DFT results

r2SCAN+rVV10 predicts that K3YBi2Se6 (C2/m) has a ΔHf of -1.3 eV/atom.

r2SCAN + SOC gives ScLuRb2S4 (P-3m1) a valence-band spin splitting of 0.00 meV, a valence-band linear Rashba/Dresselhaus spin-splitting coefficient of 0.00 eV Å, a spin splitting of the conduction band of 0.00 meV and a CB spin-splitting coefficient α of 0.00 eV Å.

r²SCAN gives RhPt3 (Pm-3m) a second-order elastic constant C11 of 317 GPa, a second-order elastic constant C12 of 199 GPa and a second-order elastic constant C44 of 107 GPa.

r²SCAN gives GaNiSi (P4/nmm) an ε2 at 3 eV excluding the intraband (Drude) term of 24 and an ε2 at 5 eV excluding the intraband (Drude) term of 9.5.

r2SCAN+rVV10 gives ZnK4P2S8 (P-1) a splitting of the top two valence bands of 0.08 eV.

r²SCAN predicts that PtTa (P4/mmm) has an ε2 at 0.5 eV excluding the intraband (Drude) term of 16, an ε2 at 0.75 eV excluding the intraband (Drude) term of 19, an ε2 at 1 eV excluding the intraband (Drude) term of 23, an ε2 at 1.25 eV excluding the intraband (Drude) term of 28, an ε2 at 1.5 eV excluding the intraband (Drude) term of 31 and an ε2 at 2 eV excluding the intraband (Drude) term of 30.

r²SCAN predicts that Zn2IrMgBa (P4/mmm) has an unscreened intraband plasma energy of 4.35 eV, a minimum unscreened ħω_p over polarizations of 4.27 eV, an energy of the lowest-lying plasmon of 10.22 eV, a solar absorptance of an opaque sample of 57 %, a VLT (10 nm film) of 44 % and a hyperbolic window width of 0.00 eV.

r²SCAN predicts that Ni3CoSi4 (Pm) has a ΔHf of -0.5 eV/atom.

r²SCAN predicts that KTiS2 (R-3m) has a calculated VBM–CBM gap of 0.0 eV.

r2SCAN+rVV10 gives C9H14O2 (P21) a B/G of 1.56, a longitudinal sound velocity vL of 4.00 km/s, a transverse speed of sound of 2.35 km/s, a mean acoustic wave velocity of 2.61 km/s, a Debye characteristic temperature of 389 K and a minimum lattice thermal conductivity κ_min of 1.2 W/mK.

r²SCAN gives RuFe4Nb (F-43m) a compression modulus of 189 GPa.

r²SCAN predicts that BiRaKO4 (I4mm) has a conduction-band effective mass parallel to the ab plane of 0.60 m₀ and an effective mass of electrons along the crystallographic c axis of 0.89 m₀.